Simulation summary

Formula, Symmetry, System, Method, Result
FeB, P-6m2, +2.25% biaxial strain in the (11-20) plane, PET-OMAD-S (machine-learned potential), lowest zone-center optical phonon frequency (negative if imaginary) 519.7 1/cm
orthorhombic Ca2Pd2Cu, Immm, -, GGA-PBEsol, lowest zone-center optical phonon frequency (negative if imaginary) 83.70 1/cm; electron-phonon coupling constant λ 0.147; conduction-electron mean free path at 300 K 22.18 nm